DFT results

IrNaCs2Cl6 (Fm-3m) / GGA-PBEsol / static ε_r 7.0
ZnGeO3 (R-3), lattice parameters set to ZnSnO3 values / GGA-PBEsol (remark: doubtful) / static ε_r 58.6